At the rVV10 level, a Pb_Ba center in Ba2 O5 Sc2 in Pbam (on 1 of 8 sublattice sites) (remark: doubtful: it includes the strain energy of another functional's geometry) shows a substitutional energy of 3.82 eV.
At the DFT-HSE06 level, a vanadium atom occupying a Si lattice site in Al1 C1 N1 Si1 in P3m1 (on 1 of 18 sublattice sites) (remark: doubtful: it includes the strain energy of another functional's geometry) shows a substitutional energy of 1.90 eV.
At the DFT-PBEsol level, a W_Hf center in Hf1 N2 Zr1 in Pmmn (on 1 of 8 sublattice sites) shows a substitutional energy of 3.21 eV.
According to DFT-HSE06, a Mg_Ca center in As2 Ca2 Sr1 in P-3m1 (on 1 of 12 sublattice sites) has a substitutional energy of 0.72 eV.
At the r2SCAN+SOC level, a Ga_In center (next to 6 Au and 4 Cu) in Au3 Cu1 In2 in P4mm (on 1 of 8 sublattice sites) (remark: doubtful: it includes the strain energy of another functional's geometry) shows a substitutional energy of 0.07 eV.
According to DFT-HSE06, C substituting for N in Ga6NP2As3 in Pm (1 in 4) has a substitutional energy of 1.66 eV.
At the r2SCAN+D3(BJ)-ATM level, a Rh_Si center (4-fold site) in benitoite-type BaSi4O9 (on 1 of 8 sublattice sites) shows a substitutional energy of 8.67 eV.
At the r2SCAN+rVV10 level, a Mn_Cd center in As4 Cd2 Ge1 in Pnma (on 1 of 8 sublattice sites) shows a substitutional energy of -0.16 eV.